DFT results

- In₂AlPAs₂ (space group P3m1): DFT-r2SCAN formation energy per atom -0.5 eV atom⁻¹
- KGaGeS₄ (space group I4̄): PBEsol+D3(BJ) formation energy per atom -0.9 eV atom⁻¹